Simulation summary

* HfZr2TiO8 (hafnium zirconium titanium oxide) in #25: DFT-PBEsol (remark: doubtful: it includes the strain energy of another functional's geometry) ΔH_mix relative to HfZr3O8 (P-4m2) and HfTi3O8 (P-4m2) 24.53 meV atom⁻¹